DFT results

DFT (r2SCAN) run on PbHo2Te4 (Pnma) (remark: 4f moments left out) finished: magnetic moment = 0.0 Bohr magnetons per atom
hybrid DFT (HSE06) run on Na3BN2 (P21/c) finished: computed Eg (direct) = 3.05 eV
hybrid DFT (HSE06) run on Ba3Sn2(BO3)3Br (C2221) finished: computed Eg (direct) = 3.59 eV
r2SCANh run on Mg3V2O5 (C2/m) finished: volume = 10 Å3/atom
DFT (r2SCAN) run on BeGaSiN3 (C222) finished: volume = 9 Å3/atom
r2SCAN+U run on MgMo2O5 (Cmcm) finished: volume = 13 Å3/atom
r2SCAN+rVV10 run on PtZn2Ga (P63/mmc) finished: magnetic moment = 0.0 Bohr magnetons per atom
r2SCAN+D4 run on CuC2NH2Br (P-1) finished: magnetic moment = 0.0 Bohr magnetons per atom